DD-PBE0 on HSE06 geometries gives the point defect Mn_B in BN (boron nitride) [F-43m, no. 216] (charge 0, spin 2, about D2d symmetry, nucleus: Mn with 4 N at 1.81 to 1.82 Å, part of the defect and with the most spin) (remark: not checked against measurements; the ground state is unsure) a ⁵⁵Mn quadrupole coupling constant CQ of 13.2 MHz.

r2SCAN ΔSCF gives interstitial Ir in β-Si3N4 [P63/m] (charge +3, atom: Ir with 6 N at 2.27 Å and 6 Si at 2.84 Å, part of the defect) (remark: such values missed their lab check, which had only other elements; the frozen core may make Ir's shifts too large; less sure, as charge may have moved towards the hole) an Ir 4f core-level binding energy shift relative to interstitial Ir in charge state -3 of 7.02 eV and a core-hole screening contribution to the Ir 4f binding-energy shift with respect to the iridium interstitial with charge -3 of -0.42 eV.

r2SCAN+rVV10 on rev-vdW-DF2 geometries gives an ordered monolayer of the sulfonic acid C4H10O3S (R-SO3H → RSO3* + H*, R = butyl, H* on a surface anion) on bare RuO2(110) (remark: not checked against measurements; r2SCAN+rVV10's magnetism here may be an artefact; a small difference, which magnifies errors; at one density or more, without spin, though the layer may be magnetic) a ΔE per added molecule (2.55 → 3.40 molecules/nm², ΔE < 0 favorable) of -1.3 eV.

hybrid DFT (HSE06) gives a regular Si atom (as a self-trapping site) near the interface of HfO2/SiO2 on Si0.75Ge0.25(001) strained to Si (0.2 Å into the amorphous HfO2 from interface 2, the first interface of SiO2 with HfO2, at a site bonded to 4 O) (remark: one site in one model) a spin-only total magnetic moment of the supercell, charge state 0 of 0.00 μB.

r2SCAN+rVV10//rev-vdW-DF2 gives the reaction Si3H8* → SiH3SiH2* + SiH3* on Si-terminated MnP-type RhSi(011) (axes b < a < c) precovered with 4.4 PF3 per nm² (simulation cell of 1.58 nm² in the surface plane) (remark: the same calculation in rev-vdW-DF2 missed its lab check on clean surfaces' barriers; only an estimate, as no saddle converged; it binds differently on the clean surface; the clean surface's value is doubtful) an ETS(covered) − ETS(clean), both relative to the gas phase of 0.68 eV.

r2SCAN+rVV10 gives the band of the rock of CH3 bonded to C (the highest in wavenumber of 3 such; one mode per cell) at the reacting site after the step O-HfCl3* + iPrOH → O-HfCl2(OiPr)* + HCl (earlier: HfCl4 binds at O-H and loses Cl as HCl) on hydroxylated α-cristobalite SiO2(101) (single silanols, 4.9 OH/nm²) (lateral cell size 1.6 nm²) (remark: the product may have lower forms) a relative weight of the specified vibration in the band of 72 %.

r2SCAN+rVV10 gives the reaction Zr-O + HBr → Zr-Br + H-O of one molecule with one Zr-O bond in amorphous ZrO2 (at one 2.01 Å bond picked for a low product, with the attacked Zr bonded to 7 O, and the leaving O to 2 Zr at an angle of 146° to the bond) (remark: this method missed its lab check on reaction energies; a learned potential made the glass; other bonds change too; the search is unsure in glasses with a metal; the molecule falls apart with no barrier; the attacked bond doesn't fully break) a free energy change of the reaction at 25 °C with every gaseous species at 1 bar of 0.16 eV, a free energy change of the reaction at 400 °C with every gaseous species at 1 bar of 0.78 eV and a free energy change of the reaction at 900 °C with every gaseous species at 1 bar of 1.58 eV.

rev-vdW-DF2//r2SCAN+rVV10 predicts that the etch step (*Si)SiBr3 + HBr(g) → *SiH + SiBr4(g) (HBr breaking the last Si-Si back bond) on Si(111) surface with each topmost Si atom bonded to one H atom (periodic slab with a lateral area of 1.15 nm²) (remark: not checked against measurements) has an adsorption energy of the pre-reaction complex (negative if exothermic) of -0.24 eV and an energy of reaction for infinitely separated reactants and products of -0.25 eV.

r2SCAN+rVV10 gives one N2 molecule on suspended graphene containing a single-ring six-atom hole (physically adsorbed) (remark: the molecule can also react with the sheet) a maximum atomic displacement in the sheet of 0.02 angstrom, a total spin magnetic moment of 0.00 μB, a μ_anti,max (PAW sphere) of 0.58 μB and a largest on-site moment in the PAW sphere, magnitude of 0.58 μB.

r2SCAN+rVV10 predicts that m-phase HfO2 (P21/c) containing strontium at 6.25% and niobium at 12.5% of all cations (zero pressure, one Hf26Nb4Sr2O64 SQS) has an effective coordination number of O of 3.3 and a mean interatomic distance from O to its bonded neighbors of 2.117 angstrom.

hybrid DFT (HSE06) predicts that the point defect F_O in sinoite (disilicon dinitride oxide) (total spin moment of 0 μB in the +1 charge state and 1 μB in the 0 charge state) (remark: one charge is never the lowest (negative U)) has a mass-weighted atomic displacement between the relaxed +1 and 0 charge states of 5.53 amu^½ Å and a max. atomic displacement, +1/0 of 0.96 angstrom.

transition-state theory on PBEsol gives a single W adatom on Cu(111) with a quarter monolayer of S (remark: not checked against measurements; the added element's arrangement is assumed; the prefactor is assumed, and may be tenfold off) a per-path rate constant for hopping in the lowest-barrier direction at 25 °C of 8.5e-19 s⁻¹, a per-path rate constant for hopping in the lowest-barrier direction at 100 °C of 1.7e-12 s⁻¹, a per-path rate constant for hopping in the lowest-barrier direction at 250 °C of 2.8e-05 s⁻¹ and a per-path rate constant for hopping in the lowest-barrier direction at 400 °C of 0.30 s⁻¹.

LAK on r2SCAN geometries gives an O atom (bonded to 2 Ga and 1 Zn; 2.38 Å from the defect) at interstitial H (charge -1; as H on metal; nearest metals Ga at 1.6 Å, Ga at 1.6 Å, Ga at 2.9 Å, Ga at 3.0 Å and Ga at 3.3 Å) in amorphous ternary oxide containing gallium and zinc in a mole ratio of 5 to 1 (remark: such values missed their lab check; a learned potential made the glass; usually not the lowest form at this charge) a C_Q (e²qQ/h) of ¹⁷O of 6.10 MHz.

r2SCAN+rVV10 gives the etch step (*Ge)3Ge(NH2) + HF(g) → (*Ge)2GeF(NH2) + *GeH (HF breaking the Ge-Ge back bond) on H-terminated Ge(111) with one H per top-layer Ge atom (lateral cell area of 1.25 nm²) a ΔZPE of activation from the adsorbed state of -0.17 eV, a ZPE(TS) − ZPE(separated reactants) of -0.07 eV, a zero-point correction to the adsorption energy before reaction of 0.1 eV and a zero-point energy correction to the reaction energy, from separated reactants to product of 0.01 eV.

CCSD(T) with measured sublimation enthalpies and rev-vdW-DF2's formation energy of the solid gives the reaction 2 [AlH(CH3)2]2(g) + 1/4 [CuCl]4(g) → CuAl(s) + 2 Al(CH3)3(g) + Al(CH3)2Cl(g) + 2 H2(g) a heat of reaction at 298 K (ΔH) of -0.19 eV.

r2SCAN+rVV10 gives the RhAl(110)/w-ZnO(0001)/RhAl(110) heterostructure under short-circuit boundary conditions (8 cation layers thick, CsCl-type RhAl strained to match the film, abrupt interfaces, single domain) (remark: this method missed its lab check; the electrode is strained by up to 6.0%; carriers spilled into the film in r2SCAN+rVV10, so barriers and fields reflect a pinned band edge, not the interface; includes any change in the interface's bonding) a ferroelectric modulation of the electron barrier height (polarisation away from minus towards the electrode) of -1.23 eV and an effective screening length of the metal–ferroelectric interface of -0.060 angstrom.